First-principles data

We ran r²SCAN on monoclinic ordered Ta₃.₅Nb₀.₅CN (Pm, no. 6) (biaxial ε_∥ = -1.2%, (010) plane) and found that its a is 4.841 Å, its b-axis length is 3.129 Å, its lattice parameter c is 10.63 Å, its ρ is 14.56 g cm⁻³, its avg. NN distance r_NN is 2.154 Å and its d_min(C–first shell) is 2.159 Å.
When rhombohedral GeSi₂N₄ (R3m, no. 160) is calculated with PBEsol, the a is 5.596 Å, the lattice parameter c is 13.78 Å, the ρ is 4.927 g cm⁻³ and the avg. NN distance r_NN is 1.852 Å.
When tetragonal Ga₂Co₃Fe₃C (P4mm, no. 99) (biaxial ε_∥ = -1%, (001) plane) is calculated with PBE, the a is 3.734 Å, the lattice parameter c is 7.244 Å, the ρ is 8.153 g cm⁻³, the avg. NN distance r_NN is 2.184 Å, the d_min(Co–first shell) is 1.867 Å and the longest Co bond length in the first coordination shell is 1.886 Å.
We ran PBE on tetragonal ordered Sn₁.₅Ge₀.₅C (I4̄m2, no. 119) (+0.75% axial strain in the [110] direction) and found that its a is 3.851 Å, its lattice parameter c is 16.42 Å, its ρ is 6.177 g cm⁻³, its avg. NN distance r_NN is 2.317 Å, its d_min(Sn–first shell) is 2.258 Å and its longest Sn bond length in the first coordination shell is 2.572 Å.
When Ru5Rh (C2/m) is calculated with r²SCAN, the a is 13.93 Å, the b-axis length is 2.680 Å, the lattice parameter c is 4.645 Å, the ρ is 12.35 g cm⁻³, the avg. NN distance r_NN is 2.651 Å and the angle between the a and c axes of the conventional cell is 109.5 °.
We ran PBEsol on a free-standing 2D crystal of ordered Hf₀.₅Zr₀.₅Se₂ and found that its a is 3.729 Å, its b-axis length is 6.443 Å, its avg. NN distance r_NN is 2.660 Å, its separation of the outermost nuclei along the surface normal is 3.155 Å, its d_min(Hf–first shell) is 2.656 Å and its longest Hf bond length in the first coordination shell is 2.660 Å.
We ran PBE on ZnAl2Se4 (I-4) and found that its a is 5.627 Å, its lattice parameter c is 10.98 Å, its ρ is 4.157 g cm⁻³, its avg. NN distance r_NN is 2.434 Å, its d_min(Al–first shell) is 2.423 Å and its longest Al bond length in the first coordination shell is 2.427 Å. Experiment gives ZnAl2Se4 (I-4) a = 5.503, c = 10.9 Å (defect chalcopyrite, 298 K) and a density of 4.37 g/cm³ (direct experimental density, not x-ray).
We ran PBEsol on Sr2NbTiO6 (P4/mmm) (at 4 GPa) and found that its a is 3.933 Å, its lattice parameter c is 7.863 Å, its ρ is 5.626 g cm⁻³, its avg. NN distance r_NN is 2.106 Å, its d_min(O–first shell) is 1.948 Å and its longest O bond length in the first coordination shell is 1.984 Å.
We ran PBE on rhombohedral Cu₃Co₂ (R3̄m, no. 166) and found that its a is 2.511 Å, its lattice parameter c is 31.72 Å, its ρ is 8.877 g cm⁻³, its avg. NN distance r_NN is 2.511 Å, its d_min(Cu–first shell) is 2.511 Å and its longest Cu bond length in the first coordination shell is 2.583 Å.
We ran PBE on a free-standing 2D crystal of tin(II) oxide and found that its a is 3.850 Å, its avg. NN distance r_NN is 2.257 Å and its separation of the outermost nuclei along the surface normal is 2.359 Å.
We ran PBEsol on ScTaO4 (P-4m2) and found that its a is 3.482 Å, its lattice parameter c is 5.138 Å, its ρ is 7.729 g cm⁻³, its avg. NN distance r_NN is 2.012 Å and its minimum pair distance r_min around Ta sites is 1.976 Å.
We ran PBEsol on orthorhombic Sb₂TiAlO₆ (Pmm2, no. 25) and found that its a is 3.677 Å, its b-axis length is 7.348 Å, its lattice parameter c is 4.483 Å, its ρ is 5.680 g cm⁻³, its avg. NN distance r_NN is 1.910 Å and its d_min(Al–first shell) is 1.765 Å.